cubic Pt2Pr (Fd-3m, #227) was studied in B3LYP, where its a-axis length equals 7.907 Å. When it is measured, a = 7.709 Å.
Within PBE+D3, spinel ferrous chromite (remark: D3 may have made this false) is found to have an a-axis length of 8.324 Å. As measured, FeCr2O4 (Fd-3m) has a = 8.361 Å (spinel).